An O atom (neighbours Ga at 1.80 Å (which has 4 O), Zn at 1.90 Å (4 O), Zn at 1.95 Å (4 O)) in InGaZnO4 in the amorphous phase (melt-quench model no. 2, without defects, 1 eV smearing, energy calibration from the experimental ZnO peak position) was studied in LAK with a full core hole on r2SCAN geometries (remark: such values missed their lab check; a learned potential made the glass), where its leading-edge position of the O K-edge XAS at σ_abs = 0.25 Mb equals 532.18 eV, its absorption-weighted mean photon energy ⟨E⟩ at the O K edge from 528 to 548 eV equals 538.34 eV and its photon energy hν of the single maximum in the O K-edge photoabsorption cross-section equals 535.4 eV.